Calculated properties

Si–O bond cleavage by aqueous HF<sub>2</sub>⁻ in the low-k organosilicate cluster model Si(CH<sub>3</sub>)(OH)<sub>2</sub>-OSi(OH)<sub>3</sub>, 3 additional explicit H₂O, etchant at 1 mol L⁻¹, associative reaction path by PBE0-D3(BJ)/SMD//B3LYP-D4 (remark: this method missed its lab check) => Gibbs energy change ΔG for forming the prereaction complex from the separated reactants at 25 °C -7.0 kJ mol⁻¹, free energy of TS1 (Si–F formation with H transfer) relative to the isolated reactants at 25 °C 46.0 kJ mol⁻¹, Gibbs free energy of the first intermediate (adduct) relative to the separated reactants at 25 °C 42.4 kJ mol⁻¹, second-intermediate free energy referenced to the free reactants (adduct, 25 °C) 43.7 kJ mol⁻¹, G(TS3, Si-O breaking) − ΣG(isolated reactants) at 25 °C 47.7 kJ mol⁻¹, ΔG<sub>PC</sub> relative to isolated reactants (T = 25 °C) -1.5 kJ mol⁻¹
low-k OSG Si-O scission by F⁻(aq) with NH<sub>4</sub>⁺(aq) (cluster model Si(CH<sub>3</sub>)<sub>3</sub>-OSiH<sub>3</sub>), 3 additional explicit water molecules, 1 M preassociated etchant, associative pathway by LC-ωPBE-D3(BJ)/SMD//B3LYP-D4 (remark: this method missed its lab check) => Gibbs energy change ΔG for forming the prereaction complex from the separated reactants at 25 °C 31.0 kJ mol⁻¹, first transition-state free energy referenced to the reactants at infinite separation (silicon–fluorine bond formation, 25 °C) 87.9 kJ mol⁻¹, relative Gibbs energy of the intermediate adduct (25 °C, separated reactants taken as zero) 81.3 kJ mol⁻¹, Gibbs free energy of TS2 (Si–O bond cleavage) relative to the separated reactants at 25 °C 81.3 kJ mol⁻¹, ΔG<sub>PC</sub> relative to isolated reactants (T = 25 °C) 51.4 kJ mol⁻¹
aqueous reaction in which H<sub>2</sub>O<sub>2</sub> oxidizes Si(OH)<sub>2</sub>F-H at its Si–H bond, 3 extra explicit H2O, [etchant] = 1 M, multistep oxidation pathway by DLPNO-CCSD(T)/CBS//B3LYP-D4 plus ωB97M-V/SMD solvation (remark: this method missed its lab check) => Gibbs energy change ΔG for forming the prereaction complex from the separated reactants at 25 °C 20.5 kJ mol⁻¹, Gibbs activation energy ΔG‡ of TS1 measured from the separate reactants (2 H transfers with formation of the Si-O bond, 25 °C) 76.4 kJ mol⁻¹, relative Gibbs energy of the intermediate adduct (25 °C, separated reactants taken as zero) 61.1 kJ mol⁻¹, Gibbs energy of the second transition state relative to the separated reactants (H-O forms, Si-H breaks, O-O breaks and 2 H transfers, 25 °C) 108.6 kJ/mol, ΔG<sub>PC</sub> relative to isolated reactants (T = 25 °C) -441.9 kJ mol⁻¹
water-mediated Ge–F bond cleavage in aqueous [GeF<sub>4</sub>–F]⁻, associative pathway in pure water, 3 extra explicit H2O by ωB97M-V/C-PCM//B3LYP-D4 (remark: this method missed its lab check) => Gibbs energy change ΔG for forming the prereaction complex from the separated reactants at 25 °C 27.9 kJ mol⁻¹, first transition-state free energy referenced to the reactants at infinite separation (germanium–oxygen bond formation, 25 °C) 31.7 kJ mol⁻¹, Gibbs free energy of the first intermediate (adduct) relative to the separated reactants at 25 °C -22.7 kJ mol⁻¹, second-intermediate free energy referenced to the free reactants (adduct, 25 °C) 1.7 kJ mol⁻¹, Gibbs free energy change from the isolated reactants to the third transition state (coupled Ge-F cleavage and H transfer) at 25 °C 35.2 kJ mol⁻¹, ΔG<sub>PC</sub> relative to isolated reactants (T = 25 °C) 0.8 kJ mol⁻¹
the aqueous cleavage of the Si-Si bond of SiH2-SiH2 in the ring SiH2(SiH2)3 (a cluster model of amorphous silicon) by F⁻, 3 further explicit waters, etchant at 1 mol/L, associative path by PBE0-D3(BJ)/SMD//B3LYP-D4 (remark: this method missed its lab check) => Gibbs energy change ΔG for forming the prereaction complex from the separated reactants at 25 °C 30.4 kJ mol⁻¹, first transition-state free energy referenced to the reactants at infinite separation (silicon–fluorine bond formation, 25 °C) 52.8 kJ mol⁻¹, Gibbs free energy of the first intermediate (adduct) relative to the separated reactants at 25 °C 41.3 kJ mol⁻¹, free energy of the Si–Si cleavage transition state TS2 at 25 °C relative to the reactants at infinite separation 43.6 kJ mol⁻¹, Gibbs free energy change at 25 °C from the separated reactants to the second intermediate, with the bond broken and a new group bonded to the central atom 39.0 kJ mol⁻¹, INT3 free energy at 25 °C referenced to infinitely separated reactants (after bond scission, with a new group on the reaction center) 41.5 kJ mol⁻¹
the aqueous oxidation of the Si-H bond of SiF3-H by peracetic acid, 3 further explicit waters, etchant at 1 mol/L, multistep oxidation by r²SCAN-D4/SMD//B3LYP-D4 (remark: this method missed its lab check) => Gibbs energy change ΔG for forming the prereaction complex from the separated reactants at 25 °C 26.7 kJ mol⁻¹, free energy of TS1 (Si–O formation with H transfer) relative to the isolated reactants at 25 °C 24.2 kJ mol⁻¹, relative Gibbs energy of the intermediate adduct (25 °C, separated reactants taken as zero) 7.7 kJ mol⁻¹, Gibbs free energy of TS2 (H–O formation, Si–H and O–O cleavage, H transfer) relative to the separated reactants at 25 °C 13.2 kJ mol⁻¹, ΔG<sub>PC</sub> relative to isolated reactants (T = 25 °C) -434.7 kJ mol⁻¹
hydrolytic Ge–N bond cleavage with H<sub>3</sub>O⁺ in acidic aqueous solution (oxidised germanium nitride surface modelled as a Ge(OH)<sub>3</sub>-NHGe(OH)<sub>3</sub> cluster), 3 additional explicit H₂O, etchant at 1 mol L⁻¹, associative reaction path by r²SCAN-D4/SMD//B3LYP-D4 (remark: this method missed its lab check) => Gibbs energy change ΔG for forming the prereaction complex from the separated reactants at 25 °C 8.0 kJ mol⁻¹, first transition-state free energy referenced to the reactants at infinite separation (germanium–oxygen bond formation, 25 °C) 20.7 kJ mol⁻¹, relative Gibbs energy of the intermediate adduct (25 °C, separated reactants taken as zero) 2.0 kJ mol⁻¹, Gibbs energy of the Ge–N cleavage/H-transfer transition state TS2 at 25 °C relative to the reactants at infinite separation 27.3 kJ mol⁻¹, ΔG<sub>PC</sub> relative to isolated reactants (T = 25 °C) -30.2 kJ mol⁻¹
Al-O bond breaking by HCl(aq) in Al<sub>2</sub>O<sub>3</sub> modeled as an AlF<sub>2</sub>(H<sub>2</sub>O)-OAl(OH)<sub>2</sub>(H<sub>2</sub>O) cluster, 3 extra explicit H2O, [preassociated etchant] = 1 M, via initial coordination of the entering group to the metal by r²SCAN-D4/SMD//B3LYP-D4 (remark: this method missed its lab check; includes the metal's uptake of water; the metal may hold too few waters; forms with a further bridge, which can be much lower, were left out) => Gibbs energy change ΔG for forming the prereaction complex from the separated reactants at 25 °C -44.2 kJ mol⁻¹, first transition-state free energy referenced to the reactants at infinite separation (aluminum–chlorine bond formation, 25 °C) -8.6 kJ mol⁻¹, ΔG(INT) relative to isolated reactants (bond unbroken, new metal-bound group other than H₂O, T = 25 °C) -28.2 kJ mol⁻¹, Gibbs free energy of TS2 (Al–O bond cleavage) relative to the separated reactants at 25 °C 4.1 kJ mol⁻¹, ΔG<sub>PC</sub> relative to isolated reactants (T = 25 °C) -3.7 kJ mol⁻¹
the aqueous cleavage of the Si-O bond of Si(OH)F2-OH by acid hydrolysis with H3O⁺, 3 further explicit waters, etchant at 1 mol/L, associative path by ωB97M-V/SMD//B3LYP-D4 (remark: this method missed its lab check; probably too high, as the hydronium must stay beside the bond) => Gibbs energy change ΔG for forming the prereaction complex from the separated reactants at 25 °C 28.2 kJ mol⁻¹, first transition-state free energy referenced to the reactants at infinite separation (silicon–oxygen bond formation, 25 °C) 58.2 kJ mol⁻¹, Gibbs free energy of the first intermediate (adduct) relative to the separated reactants at 25 °C 51.2 kJ mol⁻¹, second-intermediate free energy referenced to the free reactants (adduct, 25 °C) 55.2 kJ mol⁻¹, Gibbs energy of the third reaction intermediate (adduct) minus the summed Gibbs energies of the individual reactants at 25 °C 52.1 kJ mol⁻¹, ΔG(TS4) vs. separated reactants (Si–O cleavage, 25 °C) 57.6 kJ mol⁻¹
the aqueous cleavage of the Si-O bond of Si(OSiH3)2(OH)-OSiH3 (a cluster model of SiO2) by NH2O⁻, 3 further explicit waters, etchant at 1 mol/L, associative path by ωB97M-V/SMD//B3LYP-D4 (remark: this method missed its lab check) => Gibbs energy change ΔG for forming the prereaction complex from the separated reactants at 25 °C -28.1 kJ mol⁻¹, Gibbs activation energy ΔG‡ of TS1 measured from the separate reactants (2 H transfers with formation of the Si-O bond, 25 °C) 33.9 kJ mol⁻¹, Gibbs free energy of the first intermediate (adduct) relative to the separated reactants at 25 °C -11.3 kJ mol⁻¹, ΔG(separated reactants → transition state 2) for forming the Si–O bond at 25 °C 34.6 kJ mol⁻¹, second-intermediate free energy referenced to the free reactants (adduct, 25 °C) 20.9 kJ mol⁻¹, Gibbs free energy change from the isolated reactants to the third transition state (coupled Si-O cleavage and H transfer) at 25 °C 28.4 kJ mol⁻¹
Cl<sub>2</sub> oxidation of the Ge–Ge linkage of Ge(GeH<sub>3</sub>)(OH)<sub>2</sub>-GeH<sub>3</sub> (a molecular model of germanium) in water, etchant conc. 1 M, single-step oxidation, 3 added explicit H₂O by ωB97M-V/C-PCM//B3LYP-D4 (remark: this method missed its lab check) => Gibbs energy change ΔG for forming the prereaction complex from the separated reactants at 25 °C 18.8 kJ mol⁻¹, Gibbs energy of the transition state relative to the separated reactants (2 Ge-Cl bonds form, Ge-Ge breaks and Cl-Cl breaks, 25 °C) 94.7 kJ/mol, ΔG<sub>PC</sub> relative to isolated reactants (T = 25 °C) -288.5 kJ mol⁻¹
Ti-N bond-breaking reaction in wet etching of an oxidized titanium nitride surface (modeled as the cluster Ti(OH)<sub>3</sub>-NH<sub>2</sub>) by aqueous HCl, 3 extra explicit H2O, [preassociated etchant] = 1 M, via initial coordination of the entering group to the metal by ωB97M-V/SMD//B3LYP-D4 (remark: this method missed its lab check; includes the metal's uptake of water; the metal may hold too few waters) => Gibbs energy change ΔG for forming the prereaction complex from the separated reactants at 25 °C -57.6 kJ mol⁻¹, first transition-state free energy referenced to the reactants at infinite separation (titanium–chlorine bond formation, 25 °C) 58.8 kJ mol⁻¹, ΔG of the first intermediate (bond unbroken, new non-aqua ligand on the metal) vs. separated reactants at 25 °C 40.4 kJ mol⁻¹, free energy of the second transition state (2 hydrogen transfers) with respect to the isolated reactants at 25 °C 53.1 kJ mol⁻¹, free energy of intermediate 2, with the bond unbroken and a new non-aqua ligand on the metal centre, relative to the isolated reactants at 25 °C -49.8 kJ mol⁻¹, G(TS3, Ti-N breaking) − ΣG(isolated reactants) at 25 °C -13.4 kJ mol⁻¹
aqueous cleavage of the Si-H bond of Si(OSiH3)(SiH3)(OH)-H (a cluster model of silicon with oxygen) by OH⁻, 3 additional explicit H₂O, etchant at 1 mol L⁻¹, associative reaction path by LC-ωPBE-D3(BJ)/SMD//B3LYP-D4 (remark: this method missed its lab check) => Gibbs energy change ΔG for forming the prereaction complex from the separated reactants at 25 °C -11.2 kJ mol⁻¹, Gibbs activation energy ΔG‡ of TS1 measured from the separate reactants (2 H transfers with formation of the Si-O bond, 25 °C) 31.9 kJ mol⁻¹, Gibbs free energy of the first intermediate (adduct) relative to the separated reactants at 25 °C 3.9 kJ mol⁻¹, Gibbs free energy of TS2 (Si–H bond cleavage) relative to the separated reactants at 25 °C 36.2 kJ mol⁻¹, Gibbs free energy change at 25 °C from the separated reactants to the second intermediate, with the bond broken and a new group bonded to the central atom 17.2 kJ mol⁻¹, ΔG<sub>PC</sub> relative to isolated reactants (T = 25 °C) -95.8 kJ mol⁻¹
wet-etch step in which HF and H<sub>3</sub>O⁺ in water jointly break the Si-N bond of the SiCN cluster model Si(NH<sub>2</sub>)<sub>3</sub>-NHSi(CH<sub>3</sub>)<sub>3</sub>, 3 additional explicit water molecules, 1 M preassociated etchant, associative pathway by PBE0-D3(BJ)/SMD//B3LYP-D4 (remark: this method missed its lab check) => Gibbs energy change ΔG for forming the prereaction complex from the separated reactants at 25 °C -57.8 kJ mol⁻¹, first transition-state free energy referenced to the reactants at infinite separation (silicon–fluorine bond formation, 25 °C) -27.7 kJ mol⁻¹, Gibbs free energy of the first intermediate (adduct) relative to the separated reactants at 25 °C -117.0 kJ mol⁻¹, ΔG(separated reactants → transition state 2) for forming the Si–O bond at 25 °C -58.6 kJ mol⁻¹, second-intermediate free energy referenced to the free reactants (adduct, 25 °C) -84.4 kJ mol⁻¹, free energy of the third transition state (2 hydrogen transfers) relative to the isolated reactants at 25 °C -77.4 kJ mol⁻¹
breaking in water of the tin–oxygen bond of Sn(OH)<sub>3</sub>-OSn(OH)<sub>3</sub>, a cluster mimicking SnO<sub>2</sub>, by NH<sub>2</sub>OH binding through its own oxygen, extra explicit waters: 3, etchant: 1 M, path: new group binds to the metal first by r²SCAN-D4/SMD//B3LYP-D4 (remark: this method missed its lab check; includes the metal's uptake of water; the metal may hold too few waters; forms with a further bridge, which can be much lower, were left out) => Gibbs energy change ΔG for forming the prereaction complex from the separated reactants at 25 °C -100.0 kJ mol⁻¹, first transition-state free energy referenced to the reactants at infinite separation (tin–oxygen bond formation, 25 °C) -65.1 kJ mol⁻¹, ΔG of the first intermediate (bond unbroken, new non-aqua ligand on the metal) vs. separated reactants at 25 °C -80.1 kJ mol⁻¹, free energy of the second transition state (2 hydrogen transfers) with respect to the isolated reactants at 25 °C -85.0 kJ mol⁻¹, free energy of intermediate 2, with the bond unbroken and a new non-aqua ligand on the metal centre, relative to the isolated reactants at 25 °C -110.4 kJ mol⁻¹, free energy of the third transition state (2 hydrogen transfers) relative to the isolated reactants at 25 °C -68.2 kJ mol⁻¹
Ga–As hydrolysis (cluster: GaCl<sub>2</sub>(H<sub>2</sub>O)-AsH<sub>2</sub>, model for: GaAs, reagent and solvent: water), 3 extra explicit H2O, pure water, hydrolysis reaction by ωB97M-V/C-PCM//B3LYP-D4 (remark: this method missed its lab check; includes the metal's uptake of water; the metal may hold too few waters) => Gibbs energy change ΔG for forming the prereaction complex from the separated reactants at 25 °C -7.3 kJ mol⁻¹, Gibbs free energy of the first transition state (H transfer) relative to the separated reactants at 25 °C 70.8 kJ mol⁻¹, Gibbs free energy of the intermediate (bond intact, no new ligand other than water on the metal) relative to the separated reactants at 25 °C 52.0 kJ mol⁻¹, Gibbs free energy of TS2 (Ga–As bond cleavage) relative to the separated reactants at 25 °C 53.8 kJ mol⁻¹, ΔG<sub>PC</sub> relative to isolated reactants (T = 25 °C) 6.1 kJ mol⁻¹